Calculated properties

- WOF4 [I4]: r2SCAN+rVV10 spontaneous polarisation 54.2 μC/cm2, ferroelectric switching barrier (upper bound) 37.2 meV atom⁻¹, upper bound to the double-well depth of the polar distortion 37.2 meV atom⁻¹, upper bound on the theoretical polarization switching field 13.4 MV/cm, excess energy of the non-polar reference phase over the polar crystal 37.2 meV atom⁻¹